| Compound | Case | Theory | Remark | Singlet–triplet splitting ΔEST (triplet minus singlet, no ZPE) [eV] |
|---|---|---|---|---|
| gaseous Ir(PMe3)⁻ | singlet, anion of: (trimethylphosphine)iridium | B2GP-PLYP-D3(BJ)//ωB97X-D3(BJ) | a ground state's spin is unsure; more diffuse functions might bind the anion more; the ion is at best metastable | 0.48 |
| gaseous Hf(OMe)⁺ | singlet, cation of: methoxohafnium | r2SCAN-D4//ωB97X-D3(BJ) | - | 0.22 |